First-principles data

formula; case; method; remark; log10(kf/s⁻¹) at 200 °C; log10(kf/s⁻¹) at 300 °C; log10(kf/s⁻¹) at 400 °C
the reaction Ir(CH2CHCH2)(CO)3* → Ir(CH2CCH2)(CO)3* + H* on Ir(211) precovered with 7.7 CO per nm²; 1.82 nm² cell; harmonic transition-state theory on rev-vdW-DF2; "this method missed its lab check on clean surfaces' barriers; an adsorbed state may be short-lived; it may split as it lands; may be too fast, as any rise to the separated fragments isn't counted"; 13.0; 13.1; 13.1
the reaction SiH3Cl* → SiH2Cl* + H* on Si-terminated CoSi2(111) precovered with 9.9 Cl per nm²; 1.12 nm² cell; harmonic transition-state theory on optB88-vdW//rev-vdW-DF2; "the same calculation in rev-vdW-DF2 missed its lab check on clean surfaces' barriers; the surface itself rearranges; the layer has a lower arrangement that the search missed; the layer rearranges into a higher form than its reference, and a lower one may exist; may include a further rebuilding of the surface; DFT didn't follow the whole path"; -3.4; -0.9; 1.0